First-principles data

In2Al2AsSb3 in P1, point defect As(i)^{0}, simulation box of 32 atoms / r2SCAN+D4 / total spin magnetic moment of the cell 1 μB / maximum atom-resolved spin moment 0.243 μB
monoclinic NaOH, point defect Mg(Na), 1/8 substitution / r²SCAN (remark: doubtful) / total spin magnetic moment of the cell 0.125 μB / maximum atom-resolved spin moment 0.003 μB
Na2H4AlO4Cl in P4/nmm, point defect V(Cl)^{0}, simulation box of 48 atoms / r²SCAN / total spin magnetic moment of the cell 1 μB / maximum atom-resolved spin moment 0.019 μB
NaCl-type GaN, point defect Ru(Ga), 1/16 substitution / TM / total spin magnetic moment of the cell 1.062 μB / maximum atom-resolved spin moment 0.737 μB
Ti2Fe3Sb2 (titanium iron antimonide) in R3m, point defect Se(Sb) (13-fold site), 1/8 substitution / GGA-PBEsol / total spin magnetic moment of the cell 1 μB / maximum atom-resolved spin moment 0.888 μB
K2ScTlBr6 (potassium scandium thallium bromide) in R3, point defect V(K)^{0} (site 2 of 2), simulation box of 30 atoms / GGA-PBEsol / total spin magnetic moment of the cell 1 μB / maximum atom-resolved spin moment 0.203 μB
kesterite Cu2ZnGeS4 in I-4, Sc substituting for Cu (site 1 of 2), 1 in 8 / DFT-LDA (remark: doubtful) / total spin magnetic moment of the cell 0.372 μB / maximum atom-resolved spin moment 0.092 μB
hexagonal Ga2S3, point defect Cd(Ga) (site 2 of 2), 1/12 substitution / r²SCAN / total spin magnetic moment of the cell 1 μB / maximum atom-resolved spin moment 0.392 μB
K4NaAt5 in R-3m, point defect Te(At) (site 2 of 3), 1/15 substitution / rMS-RPBEl / total spin magnetic moment of the cell 1.001 μB / maximum atom-resolved spin moment 0.431 μB
Al3N2P in Cm, point defect V(P)^{0} (site 1 of 2), simulation box of 36 atoms / DFT-LDA (remark: doubtful: the moment doesn't fit the electron count, so bands are partly filled on this k-mesh) / total spin magnetic moment of the cell 0.852 μB / maximum atom-resolved spin moment 0.048 μB
alpha-Cu3V2O8 in P-1, point defect Mo(V), 1/4 substitution / r²SCAN / total spin magnetic moment of the cell 5 μB / maximum atom-resolved spin moment 0.637 μB
Cu2CdSnSe3Te in P1, Nb substituting for Sn, 1 in 5 / GGA-PBEsol (remark: doubtful) / total spin magnetic moment of the cell 0.500 μB / maximum atom-resolved spin moment 0.305 μB
In2Al2P3As in Cm, Sn substituting for As, 1 in 4 / GGA-PBEsol (remark: doubtful: the moment doesn't fit the electron count, so bands are partly filled on this k-mesh) / total spin magnetic moment of the cell 0.547 μB / maximum atom-resolved spin moment 0.071 μB
CsScHgF6 in P312, neutral F interstitial, 27-atom cell / GGA-PBEsol / total spin magnetic moment of the cell 1 μB / maximum atom-resolved spin moment 0.240 μB
Ga5Al3Se4S4 in P3m1, neutral Ga-on-S antisite (site 2 of 4), 48-atom cell / r2SCAN+D3(BJ) / total spin magnetic moment of the cell 1 μB / maximum atom-resolved spin moment 0.145 μB
CoPSe in P213, point defect Co(Se)^{0}, simulation box of 48 atoms / r²SCAN (remark: doubtful) / total spin magnetic moment of the cell 1 μB / maximum atom-resolved spin moment 1.763 μB
Mg4P6N12S in I-43m, Sb substituting for Mg, 1 in 8 / BLYP / total spin magnetic moment of the cell 0.999 μB / maximum atom-resolved spin moment 0.313 μB
Ag2BiInS4 (silver bismuth indium sulfide) in Pmn21, point defect Hg(In), 1/4 substitution / r²SCAN / total spin magnetic moment of the cell 0.912 μB / maximum atom-resolved spin moment 0.093 μB
Al4TiGeO10 in Amm2, F substituting for O (next to 2 Al and 1 Ti), 1 in 30 / GGA-PBEsol / total spin magnetic moment of the cell 1 μB / maximum atom-resolved spin moment 0.461 μB
SrLu2O4 (strontium lutetium oxide) in Fddd, point defect K(Sr), 1/4 substitution / r²SCAN / total spin magnetic moment of the cell 1 μB / maximum atom-resolved spin moment 0.129 μB
Mg6MnO8 in Fm-3m, neutral O vacancy (6-fold site), 30-atom cell / TASK / total spin magnetic moment of the cell 5.998 μB / maximum atom-resolved spin moment 3.055 μB
kesterite Cu2ZnSnS4, point defect Mo(Sn), 1/5 substitution / r2SCAN+rVV10 / total spin magnetic moment of the cell 2 μB / maximum atom-resolved spin moment 1.298 μB
Be2SeTe in P-4m2, Sb substituting for Se, 1 in 16 / r2SCAN+D3(BJ)-ATM / total spin magnetic moment of the cell 1 μB / maximum atom-resolved spin moment 0.198 μB
Mn2CoAl intermetallic in F-43m, point defect Zn(Mn) (next to 4 Co and 4 Mn), 1/16 substitution / GGA-PBEsol (remark: doubtful) / total spin magnetic moment of the cell 11 μB / maximum atom-resolved spin moment 2.433 μB